PBEsol run on tetragonal NiCu3 (I4/mmm, #139) finished: electronic DOS in a window of about ±0.2 eV centered on the Fermi energy = 0.459 states/eV per atom, avg. Fermi velocity v_F = 5.594 10⁵ m/s